DFT results

1. monoclinic CoBaSO (P21/m, no. 11), point defect Sr_Ba, substitution level 1/8: r²SCAN substitution energy 0.15 eV
2. V2O5 (C2/m), sheet, 1 layer: rVV10 ionization energy 8.78 eV
3. high-pressure clinoenstatite (MgSiO3) (C2/c), Ag substituting for Si, 1 in 8: HSE lattice constant a 9.586 Å, lattice constant b 8.885 Å, lattice constant c 5.067 Å, mean distance from the doped site to its 4 nearest neighbours 2.044 Å, change in volume per atom 3.209 %
4. hexagonal FeTiAs (P-62m, no. 189): optB88-vdW (remark: doubtful: it includes the strain energy of another functional's geometry) formation energy -0.59 eV/atom
5. trigonal In2Se (indium(I) selenide) (P-3m1, no. 164): r²SCAN density of states within about 0.2 eV of the Fermi level 0.285 states/eV per atom, mean Fermi velocity 8.406 10⁵ m/s
6. orthorhombic Cu4WMoHf10 (Cmmm, no. 65): GGA-PBEsol density of states within about 0.4 eV of the Fermi level 0.983 states/eV per atom, energy of mixing from Hf5MoCu2 and Hf5WCu2 in the I4/mmm structure -0.047 meV/atom
7. tetragonal Bi4Y5S (I4/m, no. 87), neutral point defect V_Y (next to 4 Bi and 2 S), 30-atom simulation cell, with respect to the elemental phases: r²SCAN formation energy 2.28 eV
8. (110)-oriented orthorhombic AlCr surface (Imma, no. 74), thickness t = 11.0 Å: PBEsol+DMFT largest lasting moment of a d shell in the paramagnet 3.032 μB, largest instantaneous moment of a d shell 3.415 μB
9. YbMn2Ge2 (I4/mmm), neutral Ge vacancy, 25-atom cell, from the pure elements: AM05 (remark: doubtful: it includes the strain energy of another functional's geometry) formation energy 3.02 eV
10. triclinic Ta2Se9 (P-1, no. 2), neutral point defect V_Se (site 7 of 9), supercell of 44 atoms, under tantalum-rich conditions: r²SCAN+D3(BJ)-ATM formation energy 0.10 eV
11. orthorhombic BaTiO3 (BTO) (Amm2, no. 38): HSE computed widest gap near the Fermi level 3.836 eV, computed gap between filled and empty levels 3.836 eV; vs measured: BaTiO3 (P4mm): band gap = 3.1 eV (bulk)
12. (010)-oriented orthorhombic ScInN2 surface (Pmc21, no. 26), thickness t = 12.2 Å: GGA-PBEsol surface energy 1.37 J/m2
13. trigonal Sn2Pb4STe5 (P3m1, no. 156), point defect I_Te (site 3 of 5), substitution level 1/20: GGA-PBEsol (remark: doubtful) substitution energy -0.22 eV
14. (10-10)-oriented hexagonal AlTi2 surface (P-62m, no. 189), thickness t = 17.3 Å: r²SCAN+D3(BJ)-ATM computed band gap 0.00 eV
15. (110)-oriented cubic HoOH surface (F-43m, no. 216), thickness t = 3.7 Å: BEEF-vdW (remark: doubtful: it includes the strain energy of another functional's geometry) surface energy 0.88 J/m2
16. (10-10)-oriented hexagonal In3P2As surface (P63mc, no. 186), thickness t = 7.3 Å: mBEEF electron affinity 4.07 eV
17. trigonal Nb3TaHf2N6 (P3m1, no. 156), neutral point defect V_Hf (site 1 of 2), 48-atom simulation cell, with respect to the elemental phases: r²SCAN+SOC (remark: doubtful: it includes the strain energy of another functional's geometry) formation energy 2.43 eV
18. In4GaAl3N8 (Cm), neutral In vacancy (site 4 of 4), 32-atom cell: rVV10 (remark: doubtful: the moment doesn't fit the electron count, so bands are partly filled on this k-mesh) net spin moment of the cell 1.873 μB, largest spin moment on one atom 0.425 μB
19. (100)-oriented tetragonal AgLuTe2 surface (P-421m, no. 113), thickness t = 3.4 Å: PET-OMAD-S+D3(BJ) (machine-learned potential) surface energy 0.91 J/m2
20. hexagonal Ir3Ru3V2 (P-6m2, no. 187), point defect Au_Ir, substitution level 1/9: r²SCAN lattice constant a 5.415 Å, lattice constant c 4.310 Å, mean distance from the doped site to its 12 nearest neighbours 2.727 Å, change in volume per atom 0.784 %
21. (110)-oriented cubic GaCoRuZr surface (F-43m, no. 216), thickness t = 4.3 Å: PET-OMat-S (machine-learned potential) surface energy 1.67 J/m2
22. tetragonal ZnPbO2 (P4mm, no. 99), 2D slab, 1L nanosheet: r²SCAN (remark: doubtful: it includes the strain energy of another functional's geometry) formation energy -1.27 eV/atom
23. monoclinic NbZrLaN3 (P21/m, no. 11): HSE (remark: doubtful: it includes the strain energy of another functional's geometry) formation energy -1.50 eV/atom
24. monoclinic Ag2BaSiS2Te2 (C2, no. 5): PET-OMat-S (machine-learned potential) (remark: without LO-TO splitting) highest zone-center phonon frequency 504 cm-1